Ti3VC2P2 (space group P-3m1), +1.2% strain applied along the [0001] axis / r2SCAN-L / DOS within ~0.4 eV of EF 0.460 states/eV per atom
CaV7O12 (space group Im-3) / GGA-PBEsol / DOS within ~0.4 eV of EF 0.771 states/eV per atom / spin polarization near EF 96.69 % / largest single-site spin moment (m_max) 2.080 μB
AgFe2SbTe4 (space group Aem2) / GGA-PBEsol / DOS within ~0.4 eV of EF 0.786 states/eV per atom / spin polarization near EF 3.61 % / largest single-site spin moment (m_max) 2.681 μB
ordered Zn0.25Hg0.75P2 (space group C2/m) / LAK / DOS within ~0.4 eV of EF 0.137 states/eV per atom
Zr3Bi2P (space group Cmcm) / r2SCAN+SOC / DOS within ~0.4 eV of EF 0.523 states/eV per atom
PdPb (space group Pnma), fixed PdSn cell / GGA-PBEsol / DOS within ~0.4 eV of EF 0.305 states/eV per atom
HfZrTa4Mo2C6 (space group Pm), under biaxial strain of -0.75% in the (010) plane / HSE12s / DOS within ~0.4 eV of EF 0.178 states/eV per atom
Sn3Ge12C (space group P3m1) / SCAN+rVV10 / DOS within ~0.4 eV of EF 0.139 states/eV per atom
Cu2ZnGeSTe3 (space group Amm2) / GGA-PBEsol / DOS within ~0.4 eV of EF 0.344 states/eV per atom
Y10CdAg (space group Pmmm) / r²SCAN / DOS within ~0.4 eV of EF 1.439 states/eV per atom / ΔE vs. I4/mmm order -1.172 meV/atom
ZrNbFe2P2 (space group Pmn21), shear strain of +4.5% between the [001] and [010] directions / r2SCAN+rVV10 (remark: doubtful: the average over energy may be far from the value at the Fermi level itself, and can even change the other way) / DOS within ~0.4 eV of EF 0.590 states/eV per atom
Pt2CoPdNi4Si4 (space group Amm2) / GGA-PBEsol / DOS within ~0.4 eV of EF 0.352 states/eV per atom / ΔE vs. I4mm order -5.818 meV/atom
In2Au4SbBi (space group Cmme) / r²SCAN (remark: doubtful) / DOS within ~0.4 eV of EF 0.400 states/eV per atom
AuSnBi (space group P-43m) / WC (remark: doubtful) / DOS within ~0.4 eV of EF 0.509 states/eV per atom
Gd2Mn2O7 (space group C2/m) / r²SCAN / DOS within ~0.4 eV of EF 0.210 states/eV per atom / spin polarization near EF 100 % / largest single-site spin moment (m_max) 6.781 μB
Ge3Bi2Te6 (space group R3m), +1.5% strain applied along the [11-20] axis / BEEF-vdW / DOS within ~0.4 eV of EF 0.232 states/eV per atom
Fe3Ir2PdNi6 (space group Pmm2) / HSE / DOS within ~0.4 eV of EF 0.295 states/eV per atom / spin polarization near EF -9.02 % / largest single-site spin moment (m_max) 3.597 μB
BaAg2 (space group Cmmm) / WC / DOS within ~0.4 eV of EF 0.439 states/eV per atom
NiSi (space group Pmmn) / LAK / DOS within ~0.4 eV of EF 0.257 states/eV per atom
HfZrSbAs (space group P63mc) / mBEEF / DOS within ~0.4 eV of EF 0.273 states/eV per atom / ΔE vs. P-6m2 order -0.775 meV/atom
LuNi6Se8 (space group Fm-3m), fixed LuCu6Se8 cell / r2SCAN-L / DOS within ~0.4 eV of EF 1.089 states/eV per atom
InBi (space group P21/m) / MS0 / DOS within ~0.4 eV of EF 0.484 states/eV per atom
MnPd5 (space group Amm2), -0.75% uniaxial strain along [100] / r²SCAN / DOS within ~0.4 eV of EF 1.195 states/eV per atom / elastic strain energy 0.283 meV/atom / longitudinal stress in uniaxial tension (+) or compression (−) -1.182 GPa
PtNi3 (space group I4/mmm), moments aligned ferromagnetically / SCAN+rVV10 / DOS within ~0.4 eV of EF 1.063 states/eV per atom / spin polarization near EF -69.72 % / largest single-site spin moment (m_max) 0.893 μB